{"formula": "the aqueous cleavage of the Si-N bond of SiF3-NHSiH3 (a cluster model of silicon nitride) by water", "case": "3 further explicit waters, in pure water, associative path", "xc": "DLPNO-CCSD(T)/CBS//B3LYP-D4 plus ωB97M-V/SMD solvation", "remark": "this method missed its lab check; no saddle was found, so a constrained structure stands in for it", "ΔG(TS4) vs. separated reactants (Si–N cleavage, 25 °C) [kJ mol⁻¹]": -0.1}
{"formula": "attack of OH⁻ on SiF3-OSi(CH3)3 (a cluster representing a silylated oxide or low-κ dielectric film) that breaks the Si–O bond in water", "case": "3 additional explicit H₂O, etchant at 1 mol L⁻¹, associative reaction path", "xc": "LC-ωPBE-D3(BJ)/SMD//B3LYP-D4", "remark": "this method missed its lab check; in ωB97M-V/SMD it lies below a neighboring minimum, so is no barrier from that side", "ΔG(TS4) vs. separated reactants (Si–O cleavage, 25 °C) [kJ mol⁻¹]": -10.1}